First-principles data

Compound, Symmetry, Theory, Calculated band gap [eV], observed
La2AlO3N, P4/nmm, HSE06, 2.5, -
CNCl, R3m, r2SCAN+D4, 6.2, -
LiMoF4, Cmmm, HSE06, 3.8, -
post-perovskite Mn2O3, Cmcm, r2SCAN+rVV10, 0.1, "Mn2O3 (ζ, perovskite, P-1): band gap = 0.45 eV (direct)"